First-principles data

According to r²SCAN, C4H16N2O10 [No. 2] has a r²SCAN bandgap excluding SOC of 4.68 eV.